Crystal, Symmetry, System, Theory, Remark, "Shortest B-B distance (among the unstrained crystal's neighbours, at the highest stress) [Å]", "Longest B-B distance (among the unstrained crystal's neighbours, at the highest stress) [Å]", "Shortest Ti-B distance (among the unstrained crystal's neighbours, at the highest stress) [Å]", "Longest Ti-B distance (among the unstrained crystal's neighbours, at the highest stress) [Å]"
titanium diboride (TiB₂), #191, "AlB2-type structure, in tension along [2-1-10], other stresses relaxed", r2SCAN meta-GGA, past the first instability in r2SCAN, 1.72, 2.08, 2.33, 2.60